Simulation summary

| Compound | Symmetry | System | Functional | Remark | Result |
|---|---|---|---|---|---|
| first transition state in the aqueous cleavage of the B-O bond of B(OH)2-OSi(OH)3 (a cluster model of borosilicate glass) by H3PO4 | - | no further explicit waters, etchant at 1 mol/L, associative path; at this point: B-O forms and H transfer | B3LYP-D4/C-PCM | - | B-O distance (bond to the leaving group) 1.538 Å; magnitude of the imaginary frequency 816 cm-1; B-O distance (forming bond) 1.556 Å; angle between the forming bond and the bond to the leaving group 104 degrees |
| Ti<sub>2</sub>N | #136 | K dissolved, chemical-potential range limited by precipitation of the pure elements or by vacancies forming spontaneously, without other compounds as competing phases | PBEsol on r2SCAN geometries | the same calculation in r2SCAN missed its lab check; this route is in doubt | equilibrium activation energy of diffusion by Ti vacancies, from its most stable site (Ti-rich) 5.64 eV; equilibrium activation energy of diffusion by Ti vacancies, from its most stable site (N-rich) 3.43 eV |
| bare Ir(111) | - | ordered monolayer of the phosphonic acid C8H19O3P (R-PO(OH)2 → RPO3* + H2, R = octyl), 3.93 molecules per nm², 1 per cell | optB88-vdW on rev-vdW-DF2 geometries | not checked against measurements; noisy by about 0.05 eV | work function of the uncoated surface 5.77 eV |
| amorphous Ga-Zn mixed oxide with a molar Ga-to-Zn ratio of 2:1 | - | O atom (bonded to 2 Ga and 1 Zn; 3.19 Å from the defect) at interstitial H (charge +1; as a hydroxyl; nearest metals Ga at 2.3 Å, Ga at 2.5 Å, Ga at 2.5 Å, Ga at 2.7 Å and Zn at 2.8 Å) | LAK on r2SCAN geometries | such values missed their lab check; a learned potential made the glass; includes a lasting rearrangement of the glass | quadrupole coupling C_Q of ¹⁷O 3.77 MHz |
| diffusion of zinc along the Σ5 (310)[001] symmetrical tilt grain boundary in body-centered cubic molybdenum | - | - | r2SCAN meta-GGA | this method missed its lab check | segregation energy from its most stable site in bulk Mo (negative if bound) -0.36 eV |
| Ru<sub>2</sub>Al<sub>3</sub> | #139 | Cr diffusion by exchange with a vacancy, substitutional on the Al site, paired with V_Al | optB86b-vdW on r2SCAN geometries | - | magnetic moment of Cr (in the lowest state) 0.68 μB |
| one Br atom on free-standing graphene with a divacancy whose 4 rim atoms each carry one H | - | where it lands | r2SCAN+rVV10 | - | harmonic wavenumber of the guest with the sheet held still (highest mode) 133 cm-1 |
| bare Si0.5Ge0.5(100), with buckled dimers (p(2×2)) | - | C atom (in C6H18N3Sn; bonded to 3 H and N; one of 6 alike) of reacted Sn(NMe2)4 (split into C6H18N3Sn (on Ge and Si) and C2H6N (on Si)), coverage 0.82 per nm² | PBEsol ΔSCF on r2SCAN+rVV10 geometries | its lab check passed, but had no case like this; one random arrangement of the alloy; other products may be lower | core-level C 1s binding energy (from the vacuum level of the adsorbate-free surface, calibrated to one measured line) 290.31 eV |
| uncovered MgO(100) substrate | - | recoil ejection of Mg from the surface, Mg bound to the surface by 5 Mg-O bonds and 0.04 Å lower than the top atom of the slab, kicked 50° off the outward normal along a random unobstructed azimuth, 1.41 nm² lateral cell, 0 K | r2SCAN molecular dynamics | not checked against measurements | outward kinetic energy left to the Mg once it has escaped (estimated after a recoil of 18.21 eV) 0.00 eV; outward kinetic energy left to the Mg once it has escaped (estimated after a recoil of 19.21 eV) 1.12 eV; outward kinetic energy left to the Mg once it has escaped (estimated after a recoil of 24.8 eV) 5.84 eV |
| Pca2₁ HfO<sub>2</sub> with 6.25% Ba on cation sites, compensated by vacancies on 3.12% of O sites | - | in-plane cell vectors of the polar phase's (001) plane scaled by -2% biaxial strain, own orientation of lowest energy, one special quasi-random Hf<sub>30</sub>Ba<sub>2</sub>O<sub>62</sub> cell | DFT (PBEsol) | not checked against measurements | energy relative to the polar Pca21 film -21.7 meV per formula unit |
| F/Cu(111) at a coverage of 9.1 atoms/nm² | - | recoil ejection of Cu from the surface, θ = 0° kick along the outward normal to Cu, 5.908 eV, anchored by 9 Cu-Cu and 2 Cu-F bonds, 1.33 Å below the highest atom, 0.66 nm² cell, 0 K, single trajectory | r2SCAN molecular dynamics | may be off, as the trajectory didn't conserve energy well | force pulling the Cu back (at 13.79 fs) 1.74 eV/Å; force pulling the Cu back (at 25.24 fs) 1.50 eV/Å; force pulling the Cu back (at 39.91 fs) 0.96 eV/Å; force pulling the Cu back (at 55.65 fs) 1.27 eV/Å; force pulling the Cu back (at 70.11 fs) 1.38 eV/Å; force pulling the Cu back (at 89.39 fs) 1.11 eV/Å |
| dimerized Si(100) slab (2×1 reconstruction, one terminal H per dimer atom) | - | band of the symmetric Ru-C stretch of CH bonded to two C and Ru (mixed with the motion of the slab's own bonds; one mode per cell) at the reacting site after the step Si-H* + Ru(EtCp)(dmpd) → Si-Ru(EtCp)* + Hdmpd (dmpd = 2,4-dimethylpentadienyl), slab model with a cell area of 1.2 nm² | DFT (PBEsol) | the product may have lower forms; less sure, as it couples to atoms that were held | harmonic wavenumber 409 cm-1 |
| In-Ga-Zn oxide (amorphous, 1:3:2 metal atomic ratio) | - | O atom (bonded to 1 In and 2 Ga; 3.36 Å from the defect) at an O vacancy with one H 3.8 Å away (charge -1; as H on metal; the missing O was bonded to 3 Ga; the metals nearest to the vacant site are Ga at 1.4 Å, In at 2.1 Å, Zn at 2.4 Å, Ga at 3.3 Å and Ga at 3.4 Å) | r2SCAN meta-GGA | not checked against measurements; a learned potential made the glass; metals trap two of the electrons, and in HSE06 such forms are almost never as stable as charge +1; without the cell's charged background, about 0.2 eV higher per unit of positive charge; with the core hole its sign may differ | initial-state O 1s binding-energy shift (relative to its element's mean in the defect-free film) 0.14 eV; initial-state O 1s binding-energy shift (relative to the same atom without the defect) -0.14 eV |
| hydroxylated m-HfO<sub>2</sub>(001) with 7.6 bridging OH/nm² | - | band of the O-H stretch of hydrogen-bonded OH bonded to two Hf (the lower in wavenumber of 2 such; one mode per cell) at the reacting site before the step O-H* + O-HfCl3* → (O)2HfCl2* + HCl (earlier: HfCl4 binds at O-H and loses Cl as HCl; one surface proton had also moved), slab model with a cell area of 1.1 nm² | rev-vdW-DF2 | not checked against measurements | infrared intensity (per cell, field normal to the surface) 0.3 km/mol |
| interstitial oxygen near the interface of SiO<sub>2</sub> on Si<sub>3</sub>N<sub>4</sub> | - | 1.4 Å from interface 2 in a-Si<sub>3</sub>N<sub>4</sub>, bonded to 2 Si for q = +2 and to 2 Si for q = -2 | HISS | one site in one model; includes a wider rearrangement of the stack; its depth differs with its charge; the same calculation in HSE06 missed its lab check | effective correlation energy U (charge 0) 1.88 eV |
| TaB<sub>2</sub> | #191 | Mn diffusion by exchange with a vacancy, substitutional on the Ta site, paired with V_Ta | RPBE on r2SCAN geometries | the same calculation in r2SCAN missed its lab check; an upper bound | activation energy of diffusion at a fixed vacancy concentration 4.93 eV |